We ran PBEsol on r2SCAN geometries on La on Hf's site (2.8 Å into the monoclinic HfO2(010) from the electrode's outer plane; nearest its centre are La at 0.0 Å, O at 2.3 Å and O at 2.3 Å) in a stack of monoclinic HfO₂(010) slab contacted on both sides by TiN(001), with a surplus of 3.7 O atoms nm⁻² (remark: atoms' shifts narrowly missed their lab check; one small model of the interface) and found that its defect-induced initial-state O 1s binding-energy shift for one atom 2.3 Å from the defect center (lower-valued of 2 site types at that distance) is -0.39 eV, its defect-induced O 1s BE shift without final-state effects (one atom 2.3 Å from the defect center, higher signed value of the 2 site types there) is -0.21 eV, its defect-induced initial-state O 1s binding-energy shift for one atom 2.4 Å from the defect center (lower-valued of 2 site types at that distance) is -0.17 eV, its defect-induced O 1s BE shift without final-state effects (one atom 2.4 Å from the defect center, higher signed value of the 2 site types there) is -0.10 eV, its defect-induced initial-state O 1s binding-energy shift for one atom 2.5 Å from the defect center (lower-valued of 2 site types at that distance) is -0.29 eV and its defect-induced O 1s BE shift without final-state effects (one atom 2.5 Å from the defect center, higher signed value of the 2 site types there) is -0.17 eV.
We ran r2SCAN meta-GGA on an O atom (bonded to 2 In and 2 Zn; 3.20 Å from the defect) at interstitial H (charge +1; as a hydroxyl; nearest metals Ga at 2.2 Å, Zn at 2.4 Å, Zn at 2.4 Å, Zn at 2.5 Å and In at 2.7 Å) in amorphous InGaZnO₄ quenched at 3 K/ps (remark: such values missed their lab check; a learned potential made the glass) and found that its NQCC C_Q for ¹⁷O is 2.34 MHz and its asymmetry η_Q of the quadrupole coupling tensor is 0.56.
When gaseous In(allyl)Me (name: (allyl)(methyl)indium) is calculated with G0W0@ωB97X-D3(BJ)//ωB97X-D3(BJ) (remark: not checked against measurements), the binding energy of the occupied level numbered 7 from the HOMO, degenerate sets counted once is 12.9 eV, the binding energy of the occupied level numbered 8 from the HOMO, degenerate sets counted once is 13.5 eV, the binding energy of the occupied level numbered 9 from the HOMO, degenerate sets counted once is 13.7 eV, the binding energy of the occupied level numbered 10 from the HOMO, degenerate sets counted once is 14.5 eV, the binding energy of the occupied level numbered 11 from the HOMO, degenerate sets counted once is 15.8 eV and the binding energy of the occupied level numbered 12 from the HOMO, degenerate sets counted once is 18.3 eV.
When HCO on CH₂CHCHCH₂-precovered Mo(110) (1.8 CH₂CHCHCH₂/nm²) (surface cell area 1.12 nm²) is calculated with rev-vdW-DF2 (remark: this method missed its lab check on clean surfaces; the layer has a lower arrangement that the search missed), the formation energy (gas-phase references: CH₄, H₂O, H₂) is 0.15 eV and the ΔΔE_ads vs. clean surface (positive = weaker binding) is -0.04 eV.
When the reaction O-Sn(tBu)(NMe2)2* + H2O → O-Sn(tBu)(NMe2)(OH)* + HNMe2 (co-reactant's ligand exchange; following O-H* + Sn(tBu)(NMe2)3 → O-Sn(tBu)(NMe2)2* + HNMe2; the grafted Sn is bonded to one O of the surface) on hydroxylated rutile SnO₂(110) with 4.7 terminal OH and 4.7 bridging OH per nm² (1.29 nm² surface cell) is calculated with transition-state theory on HSE06-D3(BJ)//r2SCAN+rVV10 (remark: r2SCAN+rVV10 missed its lab check on barriers; a lower path may exist; sensitive to the slab's thickness), the log₁₀ of the first-order rate constant for reaction from the adsorbed state, in s⁻¹, at 300 °C is 8.6 and the log₁₀ of the first-order rate constant for reaction from the adsorbed state, in s⁻¹, at 400 °C is 9.4.
We ran PBEsol on rescaled r2SCAN geometries on one boron atom introduced into the amorphous Al₆₀Ti₄₀ structure (in one cell, at the most stable site, with nearby atoms Al 2.18, Al 2.23, Ti 2.34, Ti 2.38, Ti 2.41, Al 2.42, Ti 2.42, Al 2.44 Å away, without zero-point energy) (remark: not checked against measurements; a site's energy may be too low, if the glass itself settled; a most stable site has a host atom moved to another place, and a lower one may have been missed; a learned potential made the glass) and found that its solution energy at the most stable site per atom, relative to α-rhombohedral B is -0.99 eV.
We ran RPBE on rescaled r2SCAN geometries on (111) cleavage of cubic Nb in Im3̄m, No. 229 (bulk interplanar distance at the cut d = 0.95 Å) (remark: not checked against measurements; may be of another magnetic state) and found that its relaxed work of separation W_sep in the 1×1 surface cell (both surfaces combined) is 4.42 J/m^2, its rigid W_sep (both faces together, unrelaxed) is 5.05 J/m^2 and its rigid-block cohesive strength estimated at the separation of maximum traction in r2SCAN is 27.0 GPa.
We ran ωB97X-D3(BJ) on the gas-phase abstraction Ru(MeCp)2 + H → Ru(cyclo[C(CH2)CHCHCHCH])(MeCp) + H2 and found that its Hirshfeld atomic charge of ruthenium in product 1 is 0.30 e, its second-product H–H separation for the newly formed bond is 0.76 Å and its Mayer bond order of the new H-H bond in the second product is 1.00.
We ran r2SCAN meta-GGA on a defect pair of a substitutional B impurity and interstitial C (B_C–Cᵢ) in cubic C in Fd3̄m, No. 227 (charge 0, C1 but nearly Cs symmetry, local vibrational mode: the 2nd highest of 2, mainly a stretch of C-C) and found that its harmonic vibrational wavenumber is 1533 cm-1, its harmonic frequency with ¹³C substituted for ¹²C at the defect C atom is 1521 cm-1 and its harmonic frequency with one ¹²C atom 1.35 Å from the defect's C replaced by ¹³C is 1504 cm-1.
We ran r2SCAN ΔSCF on HSE06 geometries on an O atom (bonded to 1 H at 1.04 Å and 2 Ga at 1.84 to 1.98 Å; bonded to the added H; 4.6 Å into the amorphous InGaZnO4 from the interface) at a Ga vacancy with added 3 H (charge 0; 3.0 Å into the amorphous InGaZnO4 from the interface) in a stack of amorphous SiO₂ film on amorphous InGaZnO₄ (remark: atoms' shifts narrowly missed their lab check; one small model of the interface; includes a wider rearrangement of the stack; an unsure alignment; atoms move off their sites) and found that its O 1s core-level shift relative to the same atom in the defect-free structure is 0.11 eV.
When vacancy-mediated migration of Si in cubic AlOs in Pm3̄m, No. 221 (replacing aluminum, with an aluminum-site vacancy as its partner) is calculated with PBEsol on r2SCAN geometries (remark: the same calculation in r2SCAN missed its lab check; an upper bound), the Q at fixed vacancy concentration is 3.72 eV.
When the reaction O-SiH2(NHtBu)* + OH → O-SiH(NHtBu)* + H2O (hydrogen abstraction by a radical; following O-H* + SiH2(NHtBu)2 → O-SiH2(NHtBu)* + tBuNH2; the grafted Si is bonded to one O of the surface) on α-cristobalite SiO2(101) with 4.9 single silanols per nm² (1.63 nm² cell) is calculated with r2SCAN+rVV10, the vacuum-referenced highest occupied level of the unreacted slab is -6.45 eV, the lowest unoccupied eigenvalue of the slab prior to the step (E_vac = 0) is -1.18 eV, the highest occupied orbital energy E_HOMO of the reacted slab (vacuum level at zero, any gaseous product desorbed) is -4.90 eV and the lowest unoccupied eigenvalue of the final-state slab (E_vac = 0, any gas-phase product removed) is -2.58 eV.
When the P63mc phase of GaN incorporating 1.2×10²¹ B atoms per cm³ in place of 2.78% of its Ga atoms (regularly spaced neutral dopants, constrained to the pristine r2SCAN cell, no SO coupling) is calculated with HSE06 on r2SCAN geometries (remark: this method missed its lab check), the computed doped-minus-undoped band gap difference using the host-like band edges is -0.061 eV.
We ran harmonic transition-state theory on optB88-vdW//rev-vdW-DF2 on dissociation of adsorbed SiH₃N(CH₃)₂ into adsorbed N(CH₃)₂ and SiH₃ on the Si-terminated (112) surface of tetragonal WSi₂ carrying 9.6 CO per nm² (surface cell area 1.24 nm²) (remark: the same calculation in rev-vdW-DF2 missed its lab check on clean surfaces' barriers; the layer has a lower arrangement that the search missed; the surface itself rearranges; counts from the reactant's rearranged layer; the top may be too high, as its layer is in a higher form than the reactant's; the search may have missed a lower arrangement of the layer; may include a further rebuilding of the surface; the layer is metastable; may be too fast, as any rise to the separated fragments isn't counted) and found that its decadic logarithm of the reactive sticking coefficient at 300 °C in the absence of blocking by the layer is -11.3.
We ran HSE06 hybrid DFT on a Ta substitutional on In (Ta_In) in ZB InP (spin-polarized, total moment 0 μB at charge state +2 and 1 μB at charge state +1) (remark: such barriers missed their lab check, and real ones can be far lower) and found that its Marcus electron-capture barrier, q = +2 is 0.71 eV, its classical hole-capture energy barrier from the crossing of the configuration-coordinate curves, initial charge +1 is 0.27 eV and its activation barrier for capture of a hole at charge +1, Marcus model is 0.26 eV.
When a defect pair of a Cl substitutional on O and interstitial O (Cl_O–Oᵢ) in α-Al₂O₃ in R3̄c, No. 167 (charge 0, spin 1/2, about C1 symmetry, nucleus: Al with 7 O at 1.87 to 2.18 Å, 1.95 Å from the atom with the most spin) is calculated with HSE06 hybrid DFT (remark: this charge is never the stable one; the isotropic part lacks core polarization), the aluminum-27 A-tensor principal value closest to zero is -29.4 MHz, the principal ²⁷Al hyperfine coupling of second-largest magnitude is -30.0 MHz and the aluminum-27 A-tensor principal value with the largest magnitude is -32.2 MHz.
When the Fe–vacancy pair moving on the Sc sublattice in cubic Sc₂O₃ (path: the lowest for long-range travel, charge -3) is calculated with r2SCAN meta-GGA (remark: not checked against measurements), the diffusion energy barrier is 2.36 eV.
We ran DD-r2SCAN on a Cd substitutional on Ga (Cd_Ga) in zinc-blende GaAs (ground-state configuration in each charge state) and found that its isotropic elastic dipole in charge state -1 with the Fermi level at the VBM (positive for lattice expansion) is 4.5 eV.
We ran r2SCAN+rVV10 on the etch step *GaCl + HCl(g) → *GaCl-Cl + H (on 1 Sb) (HCl splitting its H-Cl bond; once the site has reacted with 1 HCl) on bare GaSb(110) (1.58 nm² cell) (remark: the saddle covers only a later part of the step) and found that its zero-point vibrational energy (ZPVE) correction to the barrier height from the adsorbed state is -0.08 eV and its zero-point vibrational energy (ZPVE) contribution to the transition state energy relative to isolated reactants is -0.05 eV.
We ran r2SCAN ΔSCF on r2SCAN+rVV10 geometries on a C atom (bonded to 3 H and C; one of 2 alike) of intact adsorbed iPrOH on uncovered, distorted (100) face of TaN in its cubic phase (areal coverage of 0.65 per square nanometer) (remark: not checked against measurements; the thin slab distorts; the surface is metastable, as it has a lower form; the slab is probably too thin, so it may be 0.4 eV off; the hole is probably overscreened in this small cell) and found that its core-level C 1s binding-energy shift (relative to C bonded to 3 H and C in gaseous iPrOH, a mean over 2 such atoms, after adding the adsorbate-free surface's work function) is -1.01 eV and its final-state (screening) part of the C 1s shift (relative to C bonded to 3 H and C in gaseous iPrOH, a mean over 2 such atoms, after adding the adsorbate-free surface's work function) is -1.87 eV.
We ran PBEsol on rescaled r2SCAN geometries on an unsupported (112) film with a thickness of 0.66 nm, made of tetragonal NbP in I4₁md, No. 109 (6-atomic-layer slab with inequivalent surfaces, ordered F overlayer adsorbed on the Nb-terminated top at a coverage of 3.4 atoms nm⁻², current in the [111̄] direction at 300 K) (remark: not checked against measurements; functionals differ widely on its moments) and found that its ballistic conductance per unit width for a Fermi level shift of -0.2 eV is 1.87 G₀/nm, its ballistic conductance per unit width for a Fermi level shift of -0.1 eV is 1.94 G₀/nm, its ballistic conductance per unit width for a Fermi level shift of +0.1 eV is 2.72 G₀/nm and its ballistic conductance per unit width for a Fermi level shift of +0.2 eV is 1.92 G₀/nm.
When one impact of a neutral 50 eV Ar atom on Si(100)-(2×1) with Cl-saturated dimers (1 Cl on each dimer Si) (incident at 55° from the normal, on a line that passes 0.91 Å from Cl 1.9 Å above the top and 1.65 Å from Si 1.2 Å below the top, slab at 0 K) is calculated with PBEsol on r2SCAN geometries (remark: not checked against measurements; a longer run might end differently; one trajectory, not a mean), the net impact-induced energy change after slab relaxation, counting departed species at rest and taking the unimpacted slab plus free projectile as zero is 4.31 eV.
We ran LAK with a full core hole on r2SCAN geometries on an O atom (neighbours Ga at 1.84 Å (which has 4 O), Ga at 2.01 Å (4 O), Zn at 2.05 Å (5 O), Ga at 2.23 Å (5 O); 2.58 Å from the defect) at an O vacancy (charge +2; the missing O was bonded to 3 Ga; nearest metals Ga at 2.1 Å, Ga at 2.6 Å, Ga at 2.7 Å, Ga at 2.9 Å and Ga at 3.8 Å) in gallium zinc oxide (amorphous, 5 Ga per 1 Zn) (remark: such values missed their lab check; a learned potential made the glass; includes a lasting rearrangement of the glass) and found that its O K-edge absorption onset shift relative to the same atom without the defect is -0.67 eV and its E_centroid(with defect) − E_centroid(without defect) for the same atom's O K-edge absorption is -0.41 eV.
We ran r2SCAN on r2SCAN+rVV10 geometries on the reaction Si-Si + NH3 → Si-NH2 + H-Si of one molecule with one Si-Si bond in silicon-rich amorphous SiN:H containing 13 at.% hydrogen (modeled as Si₅₂N₅₆H₁₆) (one 2.37-Å bond chosen because its product lies low, the Si under attack bonded to 3 N and 1 Si, the departing Si to 3 N and 1 Si at 98°, 98° and 117° to that bond) (remark: not checked against measurements; the glass is a bond-switching model; other bonds change too) and found that its energy of the unreacted molecule adjacent to the bond vs. the isolated molecule and guest-free glass is 1.48 eV.
We ran rev-vdW-DF2 on the band of the C-H stretch of CH bonded to two C and Co (5 modes per cell) at the reacting site after the step CoCp(CO)2 → Co(C5H5)(CO)* + CO* on bare Ir(111) (1.0 nm² cell) (remark: such values missed their lab check in r2SCAN+rVV10; the product may have lower forms) and found that its harmonic vibrational frequency (intensity-weighted average) is 3138 cm-1.
When one He atom in amorphous La2O3 (at one cell's lowest site, centred 2.8 Å from the nearest atom of the undisturbed glass, closest contact He to La 2.82 Å) is calculated with rev-vdW-DF2 on r2SCAN+rVV10 geometries (remark: not checked against measurements; a learned potential made the glass), the incorporation energy relative to the isolated gas species (negative if bound) is 0.06 eV.
When a defect pair of a Be substitutional on Si and a P substitutional on Si (Be_Si–P_Si) in 4H-SiC (4H polytype, charge state -1, point group Cs) is calculated with HSE06 at r2SCAN's lattice, the average distance between the defect P atom and 3 neighboring C atoms is 1.807 Å.
When diffusion of Mg along the Cu(111)–Ru(0001) coincidence boundary (13:12 surface unit cells, twist angle 16.1°, in-plane strain in Ru of -2.7% and -2.7%) is calculated with r2SCAN meta-GGA (remark: this method missed its lab check; an idealized interface), the relative stability of substitutional Mg (energy above the lowest-energy Mg state there) is 0.00 eV and the energy of the Mg–vacancy pair on the Cu lattice sites above the Mg ground-state configuration there is 0.66 eV.
We ran rev-vdW-DF2 on the reaction TaCl5* + Si* → TaCl4* + SiCl* on Si-terminated TaSi2(10-12) precovered with 11.8 Si per nm² (1.53 nm² cell) (remark: the surface itself rearranges) and found that its Ta-Cl bond length in the transition state (breaking bond) is 3.16 Å, its r(Cl···Si) of the newly forming bond in the transition structure is 2.24 Å, its rigid-slab imaginary frequency at the first-order saddle point, given as a positive number is 21 cm-1, its net QTAIM charge on the adsorbate in the transition state is -0.09 e and its zero-point vibrational energy correction to the forward reaction barrier is -0.02 eV.
When the reaction Si-O + H2 → Si-H + H-O of one molecule with one Si-O bond in a-SiOₓ (x = 1.5, Si₄₄O₆₆ model) (mean from a sample of 3 typical bonds) is calculated with PBE0-D3(BJ) on r2SCAN+rVV10 geometries (remark: the same calculation in r2SCAN+rVV10 missed its lab check on reaction energies; the glass is a bond-switching model; at some sites the attacked bond doesn't fully break), the ΔE_rxn (vs. free molecule + empty glass, negative = favourable) is 1.58 eV.
When the recoil ejection of Zr from the surface of m-ZrO₂(1̄11) surface, modified from bare by replacing O with 2 Cl (3.0 nm⁻²) (kick along the outward normal to the Zr atom, which has 4 Zr-O and 2 Zr-Cl bonds to the surface and lies 2.35 Å below the highest atom, 1.33 nm² cell at 0 K, one trajectory after a recoil of 20.5 eV, the departing fragment being the kicked atoms with any ligands that hung on them, less any that have broken away) is calculated with r2SCAN molecular dynamics (remark: may be off, as the trajectory didn't conserve energy well), the rise of the departing fragment at 8.25 fs is 0.53 Å, the rise of the departing fragment at 17.34 fs is 1.07 Å, the rise of the departing fragment at 25.81 fs is 1.51 Å, the rise of the departing fragment at 37.09 fs is 2.02 Å, the rise of the departing fragment at 51.83 fs is 2.56 Å and the rise of the departing fragment at 69.99 fs is 3.03 Å.
We ran rev-vdW-DF2 on the transition state for diffusion of B into the Si-terminated NbSi2(10-12) surface (1.0 B atoms/nm², between its most stable site up to 2.15 Å deep and that 2.15 to 4.3 Å deep) (remark: the saddle leads to a state with a displaced host atom) and found that its vibrational wavenumber of B in the frozen host (lower of two modes normal to the path) is 366 cm-1 and its ν_⊥(B) (higher of two modes perpendicular to the path, fixed host) is 560 cm-1.